Calculated properties

Na2FBr (Pmmn) | PBE0 | calculated direct band gap 5.228 eV